formula & system & functional & remark & result \\
\hline
the gas-phase reaction InH2(iPr) → InH + C3H8 & - & ωB97M-V & a structure keeps a stray imaginary mode & magnitude of the imaginary frequency at the transition state 1254 cm^-1; transition-state In-H bond length (bond being broken) 1.669 Å; transition-state In-C bond length (bond being broken) 2.521 Å; C···H separation in the TS structure for the nascent bond 1.872 Å \\
the gas-phase reaction Ti(OMe)4 + NH3 → Ti(NH2)(OMe)3 + MeOH & - & PBE0-D3(BJ) & - & magnitude of the imaginary frequency at the transition state 861 cm^-1; transition-state N-H bond length (bond being broken) 1.341 Å; transition-state Ti-O bond length (bond being broken) 2.135 Å; O···H separation in the TS structure for the nascent bond 1.146 Å; Ti···N separation in the TS structure for the nascent bond 2.108 Å \\
the gas-phase reaction Nb(NtBu)(NEt2)3 → Nb(NtBu)(NHEt)(NEt2)2 + C2H4 & - & PBE0-D3(BJ) & - & magnitude of the imaginary frequency at the transition state 997 cm^-1; transition-state C-H bond length (bond being broken) 1.707 Å; transition-state N-C bond length (bond being broken) 1.534 Å; N···H separation in the TS structure for the nascent bond 1.153 Å \\
gas-phase reaction SnEt4 + HF → SnEt3F + C2H6 & - & PBE0-D3(BJ) & - & magnitude of the imaginary frequency at the transition state 1016 cm^-1; transition-state F-H bond length (bond being broken) 1.221 Å; transition-state Sn-C bond length (bond being broken) 2.463 Å; C···H separation in the TS structure for the nascent bond 1.332 Å; Sn···F separation in the TS structure for the nascent bond 2.364 Å \\
the gas-phase reaction Si(NMe2)4 → SiH(NMe2)3 + MeN=CH2 & - & PBE0-D3(BJ) & - & magnitude of the imaginary frequency at the transition state 572 cm^-1; transition-state C-H bond length (bond being broken) 1.458 Å; transition-state Si-N bond length (bond being broken) 2.252 Å; Si···H separation in the TS structure for the nascent bond 1.653 Å \\
gas-phase reaction Nb(OEt)5 → Nb(OH)(OEt)4 + C2H4 & - & PBE0-D3(BJ) & - & magnitude of the imaginary frequency at the transition state 1494 cm^-1; transition-state C-H bond length (bond being broken) 1.270 Å; transition-state O-C bond length (bond being broken) 2.108 Å; O···H separation in the TS structure for the nascent bond 1.458 Å \\
gas-phase reaction SiMe2(OMe)2 + NH3 → SiMe2(NH2)(OMe) + MeOH & - & PBE0-D3(BJ) & - & magnitude of the imaginary frequency at the transition state 931 cm^-1; transition-state N-H bond length (bond being broken) 1.202 Å; transition-state Si-O bond length (bond being broken) 2.106 Å; O···H separation in the TS structure for the nascent bond 1.270 Å; Si···N separation in the TS structure for the nascent bond 1.859 Å \\
the gas-phase reaction RhCp(chd) + H2 → RhH(chd) + CpH & chd: 1,3-cyclohexadiene & PBE0-D3(BJ) & - & magnitude of the imaginary frequency at the transition state 1030 cm^-1; transition-state H-H bond length (bond being broken) 1.256 Å; transition-state Rh-C bond length (bond being broken) 2.620 Å; C···H separation in the TS structure for the nascent bond 1.466 Å; Rh···H separation in the TS structure for the nascent bond 1.606 Å \\
gas-phase reaction Lu(OtBu)3 → Lu(OH)(OtBu)2 + Me2C=CH2 & - & PBE0-D3(BJ) & - & magnitude of the imaginary frequency at the transition state 1995 cm^-1; transition-state C-H bond length (bond being broken) 1.383 Å; transition-state O-C bond length (bond being broken) 1.905 Å; O···H separation in the TS structure for the nascent bond 1.253 Å \\
gas-phase reaction SiH3Cl → SiH2 + HCl & - & ωB97M-V & - & absolute value of the TS imaginary frequency 753 cm^-1; breaking Si-Cl bond distance at the TS 2.524 Å; breaking Si-H bond distance at the TS 1.761 Å; TS Cl···H distance (bond formation) 1.448 Å \\
gas-phase reaction SbH2(OSiMe3) → SbH + SiMe3(OH) & - & PBE0-D3(BJ) & - & magnitude of the imaginary frequency at the transition state 1561 cm^-1; transition-state Sb-H bond length (bond being broken) 1.817 Å; transition-state Sb-O bond length (bond being broken) 2.163 Å; O···H separation in the TS structure for the nascent bond 1.336 Å \\
gas-phase reaction Co(acac)2 → Co(acac)(CH3) + CH3C(O)CHCO & acac: acetylacetonate & PBE0-D3(BJ) & a bond opens before this saddle, over an unknown barrier & absolute value of the TS imaginary frequency 130 cm^-1; length of the breaking C-C bond at the TS 2.596 Å; breaking Co-O bond distance at the TS 1.999 Å; TS Co···C distance (bond formation) 2.025 Å \\
gas-phase reaction Ir(acac)3 + H2 → IrH(acac)2 + Hacac & acac: acetylacetonato & PBE0-D3(BJ) & - & magnitude of the imaginary frequency at the transition state 439 cm^-1; transition-state H-H bond length (bond being broken) 0.765 Å; transition-state Ir-O bond length (bond being broken) 2.742 Å; O···H separation in the TS structure for the nascent bond 1.840 Å; Ir···H separation in the TS structure for the nascent bond 2.222 Å \\
the gas-phase reaction SiHMe(OEt)2 → SiH2Me(OEt) + MeCHO & - & PBE0-D3(BJ) & - & magnitude of the imaginary frequency at the transition state 452 cm^-1; transition-state C-H bond length (bond being broken) 1.477 Å; transition-state Si-O bond length (bond being broken) 2.113 Å; Si···H separation in the TS structure for the nascent bond 1.604 Å \\
gas-phase reaction ZnMe(nPr) → ZnHMe + propene & - & PBE0-D3(BJ) & - & magnitude of the imaginary frequency at the transition state 750 cm^-1; transition-state C-H bond length (bond being broken) 1.672 Å; transition-state Zn-C bond length (bond being broken) 2.093 Å; Zn···H separation in the TS structure for the nascent bond 1.664 Å \\
gas-phase reaction HfI4 + H2S → HfI3(SH) + HI & - & PBE0-D3(BJ) & - & magnitude of the imaginary frequency at the transition state 107 cm^-1; transition-state S-H bond length (bond being broken) 1.898 Å; transition-state Hf-I bond length (bond being broken) 3.304 Å; I···H separation in the TS structure for the nascent bond 1.741 Å; Hf···S separation in the TS structure for the nascent bond 2.502 Å \\
the gas-phase reaction Ni(dmap)2 + H2 → NiH(dmap) + Hdmap & dmap: 1-dimethylamino-2-propoxo & PBE0-D3(BJ) & a ground state's spin is unsure & magnitude of the imaginary frequency at the transition state 1154 cm^-1; transition-state H-H bond length (bond being broken) 1.013 Å; transition-state Ni-O bond length (bond being broken) 2.156 Å; O···H separation in the TS structure for the nascent bond 1.261 Å; Ni···H separation in the TS structure for the nascent bond 1.826 Å \\
gas-phase reaction B(NEtMe)3 + H2O → B(NEtMe)2(OH) + HNEtMe & - & PBE0-D3(BJ) & - & magnitude of the imaginary frequency at the transition state 1218 cm^-1; transition-state O-H bond length (bond being broken) 1.177 Å; transition-state B-N bond length (bond being broken) 1.604 Å; N···H separation in the TS structure for the nascent bond 1.332 Å; B···O separation in the TS structure for the nascent bond 1.749 Å \\
gas-phase reaction ScBr3 + H2O → ScBr2(OH) + HBr & - & PBE0-D3(BJ) & - & magnitude of the imaginary frequency at the transition state 100 cm^-1; transition-state O-H bond length (bond being broken) 2.175 Å; transition-state Sc-Br bond length (bond being broken) 2.819 Å; Br···H separation in the TS structure for the nascent bond 1.440 Å; Sc···O separation in the TS structure for the nascent bond 1.860 Å \\
gas-phase reaction BH2Me → BH + CH4 & - & PBE0-D3(BJ) & - & magnitude of the imaginary frequency at the transition state 933 cm^-1; transition-state B-H bond length (bond being broken) 1.293 Å; transition-state B-C bond length (bond being broken) 2.043 Å; C···H separation in the TS structure for the nascent bond 1.312 Å \\
gas-phase reaction Hf(NMe2)3(NEt2) → HfH(NMe2)3 + EtN=CHMe & - & PBE0-D3(BJ) & - & magnitude of the imaginary frequency at the transition state 207 cm^-1; transition-state C-H bond length (bond being broken) 2.148 Å; transition-state Hf-N bond length (bond being broken) 2.383 Å; Hf···H separation in the TS structure for the nascent bond 1.945 Å \\
gas-phase reaction SbH2(OMe) → SbH3 + HCHO & - & PBE0-D3(BJ) & - & magnitude of the imaginary frequency at the transition state 881 cm^-1; transition-state C-H bond length (bond being broken) 1.350 Å; transition-state Sb-O bond length (bond being broken) 2.331 Å; Sb···H separation in the TS structure for the nascent bond 1.895 Å \\
the gas-phase reaction SiH3Et → SiH4 + C2H4 & - & PBE0-D3(BJ) & - & magnitude of the imaginary frequency at the transition state 1045 cm^-1; transition-state C-H bond length (bond being broken) 1.612 Å; transition-state Si-C bond length (bond being broken) 2.192 Å; Si···H separation in the TS structure for the nascent bond 1.603 Å \\
gas-phase reaction Ni(Me-amd)2 → Ni(Me-amd)(CH3) + CH3NCNCH3 & Me-amd: N,N'-dimethylacetamidinate & PBE0-D3(BJ) & a bond opens before this saddle, over an unknown barrier & absolute value of the TS imaginary frequency 411 cm^-1; length of the breaking C-C bond at the TS 1.919 Å; breaking Ni-N bond distance at the TS 3.183 Å; TS Ni···C distance (bond formation) 2.015 Å \\
the gas-phase reaction Mn(MeCp)(CO)3 + HF → MnF(CO)3 + MeCpH & - & PBE0-D3(BJ) & - & magnitude of the imaginary frequency at the transition state 780 cm^-1; transition-state F-H bond length (bond being broken) 1.231 Å; transition-state Mn-C bond length (bond being broken) 3.031 Å; C···H separation in the TS structure for the nascent bond 1.292 Å; Mn···F separation in the TS structure for the nascent bond 1.996 Å \\
gas-phase reaction Al(tBu)3 + NH3 → Al(tBu)2(NH2) + isobutane & - & PBE0-D3(BJ) & - & magnitude of the imaginary frequency at the transition state 1413 cm^-1; transition-state N-H bond length (bond being broken) 1.320 Å; transition-state Al-C bond length (bond being broken) 2.276 Å; C···H separation in the TS structure for the nascent bond 1.440 Å; Al···N separation in the TS structure for the nascent bond 1.922 Å \\
gas-phase reaction Sn(NEtMe)2 → SnH(NEtMe) + MeN=CHMe & - & PBE0-D3(BJ) & - & magnitude of the imaginary frequency at the transition state 757 cm^-1; transition-state C-H bond length (bond being broken) 1.682 Å; transition-state Sn-N bond length (bond being broken) 2.295 Å; Sn···H separation in the TS structure for the nascent bond 1.902 Å \\
gas-phase reaction Al(C2H5)2(EtCp) → Al(C2H5)2(CH3) + cyclo[C(CH2)CHCHCHCH] & - & PBE0-D3(BJ) & a bond opens before this saddle, over an unknown barrier & absolute value of the TS imaginary frequency 374 cm^-1; length of the breaking C-C bond at the TS 2.179 Å; breaking Al-C bond distance at the TS 2.211 Å; TS Al···C distance (bond formation) 2.139 Å \\
gas-phase reaction GeH3(OSiMe3) → GeH2 + SiMe3(OH) & - & PBE0-D3(BJ) & - & magnitude of the imaginary frequency at the transition state 1541 cm^-1; transition-state Ge-H bond length (bond being broken) 1.618 Å; transition-state Ge-O bond length (bond being broken) 1.993 Å; O···H separation in the TS structure for the nascent bond 1.353 Å \\
gas-phase reaction AlMe3 + HF → AlMe2F + CH4 & - & PBE0-D3(BJ) & - & magnitude of the imaginary frequency at the transition state 324 cm^-1; transition-state F-H bond length (bond being broken) 1.021 Å; transition-state Al-C bond length (bond being broken) 2.062 Å; C···H separation in the TS structure for the nascent bond 1.657 Å; Al···F separation in the TS structure for the nascent bond 2.004 Å \\
gas-phase reaction In(NEtMe)3 + H2S → In(NEtMe)2(SH) + HNEtMe & - & ωB97M-V & - & magnitude of the imaginary frequency at the transition state 228 cm^-1; transition-state S-H bond length (bond being broken) 1.436 Å; transition-state In-N bond length (bond being broken) 2.116 Å; N···H separation in the TS structure for the nascent bond 1.718 Å; In···S separation in the TS structure for the nascent bond 2.857 Å \\
gas-phase reaction SiH3Br → SiH2 + HBr & - & ωB97M-V & - & absolute value of the TS imaginary frequency 258 cm^-1; breaking Si-Br bond distance at the TS 2.816 Å; breaking Si-H bond distance at the TS 1.956 Å; TS Br···H distance (bond formation) 1.498 Å \\